Formula, Space group, Functional, Remark, Mixing enthalpy with respect to Fm-3m AuIn2 and Fm-3m AgIn2 [meV per atom]
cubic Ag3AuIn8, No. 221, OFR2, doubtful: it includes the strain energy of another functional's geometry, 0.664